Calculated properties

Crystal  Space group  System  Functional  Remark  Result
O_i in a-Ga-Zn-O (Ga:Zn = 1:2)  -  at a site where it rests at charge 0 as a peroxide ion, with O bonded to Ga at 1.89 Å, Zn at 1.98 Å, and O bonded to Zn at 1.96 Å, Zn at 1.98 Å  HSE06 (relaxed in HSE06)  a learned potential made the glass; not checked against measurements, and a related check on crystals missed; one site in one model; includes a lasting rearrangement of the glass  transition level above valence band (0/-2) 1.42 eV
monoclinic zirconia  P2₁/c  nickel atom occupying a zirconium lattice site, net spin 1 μB at charge +1 and 2 μB at charge 0  HISS  the same atoms are lower as another defect  mass-weighted displacement ΔQ between the charge states (+1/0) 2.08 amu^½ Å; largest displacement of an atom between the charge states (+1/0) 0.28 Å
tetragonal lead titanate  P4mm  vanadium atom occupying a titanium lattice site  r2SCAN  -  Bader charge of the V atom (defect charge +1) 2.32 e; Bader charge of the V atom (defect charge 0) 2.14 e
CHCHCHCHC* on Si-terminated HfSi(210) (cell axes b < c < a)  -  -  rev-vdW-DF2  -  shortest bond from adsorbate C to surface Si 1.89 Å; shortest bond from adsorbate C to surface Hf 2.14 Å; shortest bond from adsorbate H to surface Hf 2.33 Å; longest C-C bond length within the adsorbate 1.45 Å; longest C-H bond length within the adsorbate 1.12 Å
hexagonal lanthanum oxide  -  copper atom occupying a lanthanum lattice site, net spin 2 μB at charge +2 and 1 μB at charge +1  DD-r²SCAN + one-dimensional multiphonon theory with HSE06 coupling  it has rearranged away from the named sites; the same atoms are lower as another defect; the host also self-traps holes; from an extrapolated curve; such values missed their lab check badly, and real capture can be far faster  direct multiphonon capture cross-section at 300 K (hole capture at charge +1) 7.8e-17 cm²
RuO(EtCp) adsorbed on Ru(10-15) precovered with 11.8 O per nm²  -  1.35 nm² cell  optB88-vdW//rev-vdW-DF2  the same calculation in rev-vdW-DF2 missed its lab check on clean surfaces; the layer rearranges into a higher form than its reference, and a lower one may exist; the search may have missed a lower arrangement of the layer  formation energy (against Ru(s), CH4(g), H2O(g) and H2(g)) 7.04 eV
amorphous Ga-Zn oxide (Ga:Zn = 1:5)  -  O atom (bonded to 4 Zn; 3.16 Å from the defect) at an O vacancy (charge 0; the missing O was bonded to 1 Ga and 3 Zn; nearest metals Zn at 1.5 Å, Zn at 1.6 Å, Zn at 1.6 Å, Ga at 2.6 Å and Zn at 3.2 Å)  LAK on r²SCAN geometries  such values missed their lab check; a learned potential made the glass  quadrupole coupling C_Q of ¹⁷O -2.00 MHz
CH₃O-precovered (7.8 nm⁻²), Si-terminated NbSi₂(101̄2) with adsorbed SiH₃CH₃  -  1.53 nm² cell  RPBE//rev-vdW-DF2  the same calculation in rev-vdW-DF2 missed its lab check on clean surfaces; the surface itself rearranges; an adsorbed state may be short-lived  adsorption energy (negative if bound) 0.15 eV
heavily O-doped 4H-SiC (P6_3mc) with 6.25% substitution on the Si sublattice (3.0×10²¹ cm⁻³)  -  periodic array of neutral dopants, site beside 4 C (quasi-cubic), at the undoped r2SCAN lattice, site symmetry m, no spin-orbit coupling  HSE06 on r²SCAN geometries  not checked against measurements; the structure may be peculiar to so small a cell; another form is close in energy, and other methods may prefer it; the valence band edge is ill-defined  shift on doping of the lowest level into which the valence band edge splits -0.402 eV; spectral weight of the lowest level into which the valence band edge splits 15 %; shift on doping of the second-lowest level into which the valence band edge splits -0.024 eV; spectral weight of the second-lowest level into which the valence band edge splits 31 %; shift on doping of the third-lowest level into which the valence band edge splits 0.368 eV; spectral weight of the third-lowest level into which the valence band edge splits 30 %
bare cubic TaN(100), distorted  -  C atom (bonded to O and Co, and to Ta of the surface; one of 4 alike) of intact adsorbed dicobalt hexacarbonyl tert-butylacetylene, coverage 0.65 per nm²  RPBE ΔSCF on r²SCAN+rVV10 geometries  its lab check passed, but had no case like this; the thin slab distorts; the surface is metastable, as it has a lower form; a lower magnetic state wasn't used; partly dissociated, with a bond stretched by over 18%; the slab is probably too thin, so it may be 0.4 eV off  core-level C 1s binding energy (from the Fermi level, calibrated to one measured line) 284.90 eV
zincblende Si₀.₅Ge₀.₅  -  hydrogen in an interstitial position neighboring a silicon-site vacancy, an ordered alloy, net spin 2 μB at charge -1 and 1 μB at charge -2  r2SCAN  the spin is unsure  mass-weighted displacement ΔQ between the charge states (-1/-2) 2.27 amu^½ Å; largest displacement of an atom between the charge states (-1/-2) 0.12 Å
ditantalum nitride (Ta₂N)  P3̄1m  indium atom occupying a nitrogen lattice site, the lowest of the inequivalent sites  optB86b-vdW on r²SCAN geometries  not checked against measurements  solution energy (against bulk In and N2) 10.45 eV
additional F atom in a-Ti₄₇N₃₃O₂₀  -  mean over cells  r²SCAN on a learned potential's geometries  a learned potential made the glass  mean hop length along the easiest endless path 1.4 Å
gaseous Fe(CO)  -  name: carbonyliron  binary-encounter-Bethe (BEB) theory on G0W0 levels//ωB97X-D3(BJ)  not checked against measurements; a ground state's spin is unsure  total electron-impact ionization cross section at 8 eV 0.371 Å²; total electron-impact ionization cross section at 10 eV 0.974 Å²; total electron-impact ionization cross section at 12 eV 1.58 Å²; total electron-impact ionization cross section at 15 eV 2.38 Å²; total electron-impact ionization cross section at 20 eV 3.71 Å²; total electron-impact ionization cross section at 30 eV 5.64 Å²
NH₂/H-terminated Si(100)-(2×1) (one of each per dimer, all NH₂ on the same side of the dimer row)  -  O atom (in CH2O2; bonded to C, and to Si of the surface) of reacted HCOOH (inserted into a surface Si-Si bond), coverage 0.85 per nm²  HSE06 ΔSCF on r²SCAN+rVV10 geometries  other products may be lower  core-level O 1s binding energy (from the vacuum level of the adsorbate-free surface, calibrated to one measured line) 535.88 eV
Os  P63/mmc  Fe on Os's site at the I2 stacking fault on (0001)  RPBE on r²SCAN geometries  not checked against measurements; this method finds another magnetic state  segregation energy (on the site nearest the fault plane, negative if bound) -0.097 eV
CH₃CH₂I* → C₂H₅* + I* step on an Rh(111) slab with 2.5 Me-amd per nm² already adsorbed  -  1.57 nm² cell, Me-amd: N,N'-dimethylacetamidinate  optB88-vdW//rev-vdW-DF2  the same calculation in rev-vdW-DF2 missed its lab check on clean surfaces' barriers  activation barrier from the adsorbed reactant 0.38 eV; reverse activation barrier from the separately adsorbed products 1.89 eV
gas-phase dissociative electron attachment e⁻ + PtCp2 → PtCp⁻ + Cp  -  -  r²SCAN-D4//ωB97X-D3(BJ)  not checked against measurements  thermochemical threshold energy at 0 K 1.85 eV
regular O atom (as a self-trapping site) near the interface of amorphous Al2O3 on amorphous InGa3Zn2O8  -  5.8 Å into the amorphous InGa3Zn2O8 from interface 1, at a site bonded to 1 Ga + 2 In, Fermi level at the VBM of amorphous InGa3Zn2O8  HISS  one site in one model; not checked against measurements  formation energy from the neutral site as built (charge 0) 0.00 eV
monoclinic hafnium oxide  P2₁/c  oxygen-site vacancy neighboring a zirconium atom occupying a hafnium lattice site, charge +1, spin 1/2, on the O site with 3 Hf at a mean 2.08 Å, about C1 symmetry, nucleus: O with 4 Hf at 2.10 to 2.29 Å, 6.01 Å from the atom with the most spin  HSE06  -  net p spin on the atom (in its PAW sphere) 0.006 electrons
OH-bearing amorphous InGaZnO₄ in reconstructed form, with HCl added at 3.4 per nm²  -  recoil ejection of Cl from the surface, kick along the outward normal to the Cl atom, which has 1 Cl-Zn bond to the surface and is outermost, 1.16 nm² cell at 0 K, one trajectory after a recoil of 5.656 eV  r²SCAN molecular dynamics  the fragment may still share charge with the slab where its flight was stopped; a learned potential made the glass  force pulling the Cl back (at 89.8 fs) 0.54 eV/Å
an N vacancy with added F near the interface of h-BN on monolayer WSe2  -  1.9 Å into the h-BN from interface 1  HISS  one site in one model; includes a wider rearrangement of the stack; its depth differs with its charge; not checked against measurements  binding energy (positive if bound) relative to a free F atom (charge 0 before and after) 6.20 eV; binding energy (positive if bound) relative to a free F atom (Fermi level at mid-gap of monolayer WSe2) 5.20 eV; binding energy (positive if bound) relative to a free F atom (Fermi level at the CBM of monolayer WSe2) 6.11 eV
binding of C₆H₅O₇³⁻ to [Ge(H₂O)₄]²⁺ in water to give [Ge(C₆H₅O₇)]⁻ and 4 H₂O  -  ligand, in any protonation state: citrate  ωB97M-V/SMD//B3LYP-D4 with 12 explicit outer waters  this method missed its lab check; the method's mean absolute error on like measurements is 2.5 log units  log10 of the binding constant at 25 °C 18.2; standard Gibbs energy of reaction at 25 °C -104.1 kJ/mol
gallium arsenide (GaAs)  F4̄3m  nickel on the gallium sublattice at the Ga-core 30° Shockley partial dislocation, Burgers vector 1/6⟨112⟩, line along ⟨110⟩, glide plane (111), core structure: glide set, with its core atoms paired along the line, one defect per 16.0 Å of line  r2SCAN  this method missed its lab check in Si  binding energy to the dislocation (positive if they attract, Fermi level 0.18 eV above the valence band) 0.61 eV; binding energy to the dislocation (positive if they attract, Fermi level 0.88 eV above the valence band) 0.03 eV